{"formula": "perovskite BaTiO3 with 2 Zr for Ti in 8 formula units", "case": "one quasi-random cell, stress-free", "xc": "LDA", "remark": "not checked against measurements", "energy relative to 0.75 perovskite BaTiO3 + 0.25 perovskite BaZrO3 [meV per formula unit]": 34.0}